Simulation summary

(1 1 0)-oriented Hf$_2$RhRu surface [P4/mmm, no. 123], t$_{film}$ = 6.8 Å by r²SCAN -> mean distance to the nearest neighbour 2.728 Å, distance between the film's outermost nuclei 4.627 Å, shortest distance between two atoms 2.654 Å
Cu7Zn2 [P-62m], (10-10) surface, 18.0 Å film by r²SCAN -> mean distance to the nearest neighbour 2.455 Å, distance between the film's outermost nuclei 16.38 Å, shortest distance between two atoms 2.416 Å
(10-10)-oriented GaRuU surface [P-62m, no. 189], t$_{film}$ = 5.8 Å by PBEsol -> mean distance to the nearest neighbour 2.610 Å, distance between the film's outermost nuclei 4.457 Å, shortest distance between two atoms 2.517 Å
(11-20)-oriented CuMgP$_2$Y surface [P3m1, no. 156], t$_{film}$ = 4.0 Å by HSE06 -> mean distance to the nearest neighbour 2.459 Å, distance between the film's outermost nuclei 2.234 Å, shortest distance between two atoms 2.340 Å
(1 1 0)-oriented CoMn$_8$ surface [I4/mmm, no. 139], t$_{film}$ = 10.4 Å by PBEsol (remark: doubtful) -> mean distance to the nearest neighbour 2.380 Å, distance between the film's outermost nuclei 8.709 Å, shortest distance between two atoms 2.365 Å
(1 1 0)-oriented Cu$_5$NiPt$_4$ surface [C2/m, no. 12], t$_{film}$ = 10.9 Å by PBEsol -> mean distance to the nearest neighbour 2.535 Å, distance between the film's outermost nuclei 9.878 Å, shortest distance between two atoms 2.501 Å
(0 0 1)-oriented MnRu$_3$ surface [Pmmn, no. 59], t$_{film}$ = 9.2 Å by r²SCAN -> mean distance to the nearest neighbour 2.541 Å, distance between the film's outermost nuclei 7.513 Å, shortest distance between two atoms 2.519 Å
MoPt2Cu [P4/mmm], (110) surface, 3.9 Å film by r²SCAN -> mean distance to the nearest neighbour 2.591 Å, distance between the film's outermost nuclei 1.970 Å, shortest distance between two atoms 2.547 Å